Calculated properties

Calculations on Ba2H3Cl in P-3m1 with rev-vdW-DF2 yield a formation energy of -1.18 eV/atom.

Calculations on ThRuBe in P-6m2 with phonons alone in PBEsol, at 300 K yield a mean free path of electrons at 300 K of 4.2 nm.

With linear response in PBEsol, we obtain for GaNi5P in P4/mmm, No. 123 an electron-phonon coupling λ of 0.08.

Calculations on MoVN2 in P63/mmc, No. 194 with DFT-r2SCAN yield a formation energy of -0.91 eV/atom.